Calculated properties

We ran G0W0@r2SCAN (with r2SCAN's spin-orbit coupling added) on LiCa<sub>3</sub>AlAs<sub>2</sub>S<sub>2</sub> in P2<sub>1</sub>/c, monoclinic and found that its computed smallest direct gap from G0W0 with spin-orbit coupling is 2.70 eV and its computed difference between the direct and fundamental band gaps (G0W0+SOC) is 0.00 eV. We ran G0W0@r2SCAN (with r2SCAN's spin-orbit coupling added) on Cs3AlO3 in C2/m and found that its computed smallest direct gap from G0W0 with spin-orbit coupling is 5.24 eV and its computed difference between the direct and fundamental band gaps (G0W0+SOC) is 0.14 eV. When Li3VO4 in P-43m is calculated with G0W0@r2SCAN, the computed smallest direct gap from G0W0 with spin-orbit coupling is 6.75 eV and the computed difference between the direct and fundamental band gaps (G0W0+SOC) is 0.00 eV. We ran G0W0@r2SCAN (with r2SCAN's spin-orbit coupling added) on LiBiSe<sub>2</sub> in R-3m, rhombohedral and found that its computed smallest direct gap from G0W0 with spin-orbit coupling is 0.99 eV and its computed difference between the direct and fundamental band gaps (G0W0+SOC) is 0.00 eV. When Ca<sub>3</sub>GeSe<sub>3</sub>S in I-4, tetragonal is calculated with G0W0@r2SCAN (with r2SCAN's spin-orbit coupling added), the computed smallest direct gap from G0W0 with spin-orbit coupling is 2.18 eV and the computed difference between the direct and fundamental band gaps (G0W0+SOC) is 0.00 eV. When Ca<sub>2</sub>MgSnTe<sub>4</sub> in R-3m, rhombohedral is calculated with G0W0@r2SCAN (with r2SCAN's spin-orbit coupling added), the computed smallest direct gap from G0W0 with spin-orbit coupling is 2.01 eV and the computed difference between the direct and fundamental band gaps (G0W0+SOC) is 0.00 eV. We ran G0W0@r2SCAN (with r2SCAN's spin-orbit coupling added) on TaSb3O8 in Pc and found that its computed smallest direct gap from G0W0 with spin-orbit coupling is 4.34 eV and its computed difference between the direct and fundamental band gaps (G0W0+SOC) is 0.27 eV. When CdAl<sub>2</sub>SiAs<sub>4</sub> in I-42m, tetragonal is calculated with G0W0@r2SCAN (with r2SCAN's spin-orbit coupling added), the computed smallest direct gap from G0W0 with spin-orbit coupling is 2.29 eV and the computed difference between the direct and fundamental band gaps (G0W0+SOC) is 0.02 eV. We ran G0W0@r2SCAN (with r2SCAN's spin-orbit coupling added) on Be2GeSiN4 in Pc and found that its computed smallest direct gap from G0W0 with spin-orbit coupling is 6.72 eV and its computed difference between the direct and fundamental band gaps (G0W0+SOC) is 0.00 eV. When CsAsF<sub>6</sub> (cesium hexafluoroarsenate) in R-3, rhombohedral is calculated with G0W0@r2SCAN (with r2SCAN's spin-orbit coupling added), the computed smallest direct gap from G0W0 with spin-orbit coupling is 11.28 eV and the computed difference between the direct and fundamental band gaps (G0W0+SOC) is 0.03 eV. When Zr<sub>3</sub>TiSn<sub>4</sub>O<sub>12</sub> in P1, triclinic is calculated with G0W0@r2SCAN (with r2SCAN's spin-orbit coupling added), the computed smallest direct gap from G0W0 with spin-orbit coupling is 3.70 eV and the computed difference between the direct and fundamental band gaps (G0W0+SOC) is 0.07 eV. When Bi<sub>8</sub>Mo<sub>7</sub>Se<sub>14</sub>S<sub>12</sub> in P3, trigonal is calculated with G0W0@r2SCAN (with r2SCAN's spin-orbit coupling added), the computed smallest direct gap from G0W0 with spin-orbit coupling is 0.25 eV and the computed difference between the direct and fundamental band gaps (G0W0+SOC) is 0.00 eV. We ran G0W0@r2SCAN (with r2SCAN's spin-orbit coupling added) on KPb<sub>4</sub>(AsO<sub>4</sub>)<sub>3</sub> in P6<sub>3</sub>, hexagonal and found that its computed smallest direct gap from G0W0 with spin-orbit coupling is 5.36 eV and its computed difference between the direct and fundamental band gaps (G0W0+SOC) is 0.14 eV. When Tl<sub>2</sub>SiO<sub>5</sub> in C2/c, monoclinic is calculated with G0W0@r2SCAN (with r2SCAN's spin-orbit coupling added), the computed smallest direct gap from G0W0 with spin-orbit coupling is 1.76 eV and the computed difference between the direct and fundamental band gaps (G0W0+SOC) is 0.04 eV. We ran G0W0@r2SCAN (with r2SCAN's spin-orbit coupling added) on ZnBeO<sub>2</sub> in Pna2<sub>1</sub>, orthorhombic and found that its computed smallest direct gap from G0W0 with spin-orbit coupling is 5.67 eV and its computed difference between the direct and fundamental band gaps (G0W0+SOC) is 0.00 eV. When HgZn<sub>2</sub>BeTe<sub>4</sub> in I-42m, tetragonal is calculated with G0W0@r2SCAN (with r2SCAN's spin-orbit coupling added), the computed smallest direct gap from G0W0 with spin-orbit coupling is 1.98 eV and the computed difference between the direct and fundamental band gaps (G0W0+SOC) is 0.00 eV. We ran G0W0@r2SCAN (with r2SCAN's spin-orbit coupling added) on BaBi<sub>2</sub>Se<sub>4</sub> in R-3m, rhombohedral and found that its computed smallest direct gap from G0W0 with spin-orbit coupling is 0.64 eV and its computed difference between the direct and fundamental band gaps (G0W0+SOC) is 0.00 eV. We ran G0W0@r2SCAN (with r2SCAN's spin-orbit coupling added) on Te<sub>7</sub>O<sub>6</sub>F<sub>30</sub> in P-1, triclinic and found that its computed smallest direct gap from G0W0 with spin-orbit coupling is 6.49 eV and its computed difference between the direct and fundamental band gaps (G0W0+SOC) is 0.01 eV. When tetragonal β-bismuth oxide is calculated with G0W0@r2SCAN (with r2SCAN's spin-orbit coupling added), the computed smallest direct gap from G0W0 with spin-orbit coupling is 2.77 eV and the computed difference between the direct and fundamental band gaps (G0W0+SOC) is 0.00 eV. When Sr<sub>2</sub>La<sub>2</sub>Se<sub>5</sub> in P-3m1, trigonal is calculated with G0W0@r2SCAN (with r2SCAN's spin-orbit coupling added), the computed smallest direct gap from G0W0 with spin-orbit coupling is 3.67 eV and the computed difference between the direct and fundamental band gaps (G0W0+SOC) is 0.31 eV. When Rb<sub>2</sub>Ga<sub>2</sub>O(BO<sub>3</sub>)<sub>2</sub> in P2<sub>1</sub>/c, monoclinic is calculated with G0W0@r2SCAN (with r2SCAN's spin-orbit coupling added), the computed smallest direct gap from G0W0 with spin-orbit coupling is 7.06 eV and the computed difference between the direct and fundamental band gaps (G0W0+SOC) is 0.00 eV. When CsLiO in Cmce, orthorhombic is calculated with G0W0@r2SCAN (with r2SCAN's spin-orbit coupling added), the computed smallest direct gap from G0W0 with spin-orbit coupling is 4.36 eV and the computed difference between the direct and fundamental band gaps (G0W0+SOC) is 0.00 eV. When Mg<sub>3</sub>W<sub>4</sub>Se<sub>4</sub>S<sub>4</sub>Cl<sub>6</sub> in P3, trigonal is calculated with G0W0@r2SCAN (with r2SCAN's spin-orbit coupling added), the computed smallest direct gap from G0W0 with spin-orbit coupling is 2.22 eV and the computed difference between the direct and fundamental band gaps (G0W0+SOC) is 0.00 eV. When AlSi<sub>4</sub>C<sub>4</sub>N in Cmc2<sub>1</sub>, orthorhombic is calculated with G0W0@r2SCAN, the computed smallest direct gap from G0W0 with spin-orbit coupling is 4.39 eV and the computed difference between the direct and fundamental band gaps (G0W0+SOC) is 0.56 eV.